Simulation summary

## orthorhombic CdZn5S6 (Pmm2)
r²SCAN results
mass per unit volume: 4.277 g/cc
mean distance to the closest neighbouring atom: 2.350 angstrom
unit-cell parameter a: 3.855 angstrom
unit-cell edge length b: 11.63 angstrom
cell parameter along the c axis: 5.470 angstrom
⟨dNN⟩ (S site, 4-fold coordination): 2.370 angstrom

## Mg3Ga2O6 (R3m), -2.4% biaxial strain in the (0001) plane, other dimensions held
r²SCANh results
calculated bandgap: 4.5 eV

## tetragonal NaSr2NSe (P4/mmm)
r²SCAN results
E_f: -1.1 eV per atom

## tetragonal Ti2Pd3Ag (P4mm)
MACE-MPA-0 (machine-learned potential) results
remark: without LO-TO splitting
ω_max(Γ): 223 cm^-1

## tetragonal Mg4ZnS5 (I-4m2)
SevenNet-0 (machine-learned potential) results
G_VRH: 23.65 GPa
Hill-averaged Young's modulus: 62.25 GPa
elastic stiffness constant C11: 94.74 GPa
elastic stiffness constant C12: 27.40 GPa
elastic stiffness constant C13: 46.93 GPa
elastic stiffness constant C33: 75.93 GPa

## B2 TiRu (Pm-3m)
GGA-PBEsol results
density of electronic states g(E) within roughly 0.2 eV on either side of the Fermi level: 0.254 states/eV per atom
mean Fermi speed: 7.313 10⁵ m/s

## NaSe (P-62m)
HSE results
remark: doubtful: it includes the strain energy of another functional's geometry
E_f: -0.9 eV per atom
experiment: formation enthalpy = -194.2 kJ/mol, or -1.006 eV/atom

## cubic Mo6AgNi (Pm-3)
HSE results
volume: 15 A^3/atom

## tetragonal La2RhZnC (P4/mmm)
r²SCAN+D3(BJ)+SOC results
density of electronic states g(E) within roughly 0.2 eV on either side of the Fermi level: 0.616 states/eV per atom

## orthorhombic CaAg2GeS4 (I222), +1.5% uniaxial strain parallel to [100]
GGA-PBEsol results
strain-induced change in total energy: 0.806 meV per atom
axial stress under uniaxial loading (tensile positive): 0.814 GPa

## orthorhombic NiPSe (Pmn21)
PBEsol+DMFT results
calculated bandgap: 0.0 eV

## monoclinic Pt2Cu (C2/c), constrained to the Al2Cu lattice
optB86b-vdW results
density of electronic states g(E) within roughly 0.2 eV on either side of the Fermi level: 1.237 states/eV per atom

## cubic Zr6CuAg (Pm-3)
r²SCAN results
E_f: 0.0 eV per atom

## cubic TiCu2Al (F-43m)
GGA-PBEsol results
bulk modulus K: 137 GPa

## orthorhombic Ba2Cd2In (Immm)
r²SCAN results
dimensionless electron–phonon coupling λel-ph: 0.932
electron mean free path λ (300 K): 2.329 nm

## Cd2Zn2S3Se (Cmm2), +2.4% uniaxial strain along [010]
LDA results
strain-induced change in total energy: 2.706 meV per atom
axial stress under uniaxial loading (tensile positive): 1.618 GPa

## trigonal lithium aluminum telluride (P3m1)
PBEsol+D3(BJ) results
calculated bandgap: 0.7 eV

## tetragonal Pb5SSe4 (I4/mmm)
GGA-PBEsol results
calculated Eg^dir: 0.157 eV

## rhombohedral GeSiC2 (R3m), -1% uniaxial strain parallel to [0001]
HSE results
calculated bandgap: 1.2 eV

## orthorhombic CoPt2Cu (Pmmm)
HSE results
net magnetization: 0.7 μ_B/atom

## cubic InZn2Sn (Fm-3m)
LDA results
volume: 20 A^3/atom

## Ca2SnSe3 (P-3m1)
GGA-PBEsol results
volume: 26 A^3/atom

## monoclinic Pt5Sn (C2/m)
optB88-vdW results
calculated bandgap: 0.0 eV

## trigonal Ba3Hf2SnO9 (P-3m1)
BLYP results
remark: doubtful: it includes the strain energy of another functional's geometry
E_f: -3.2 eV per atom